Computed values

| formula | symmetry | case | functional | remark | result |
|---|---|---|---|---|---|
| monoclinic SnSi2O6 | C2 | - | r2SCAN+D3(BJ)-ATM | - | mean high-frequency relative permittivity 2.689; n_∞ (orientational average) 1.640 |
| tetragonal AgCsS | P4/nmm | - | DFT-r2SCAN | - | volume 28.1 A^3/atom |
| rhombohedral Au3Cs3P2 | R-3m | ε_[11-20] = +2.25%, uniaxial | DD-PBE0 | - | computed min. direct gap 2.032 eV |
| LaIrBiO6 | P312 | - | MACE-MPA-0 (machine-learned potential) | without LO-TO splitting | highest-frequency Γ mode without LO–TO splitting 589 cm^-1 |